NiMg$_3$O$_4$ in Pm$\bar{3}$m, #221
functional: r2SCAN+U
shear modulus: 129 GPa
Young's modulus: 310 GPa

SmSr$_2$SbO$_6$ in P2$_1$/c, #14
functional: r2SCAN
shear modulus: 72 GPa
Young's modulus: 184 GPa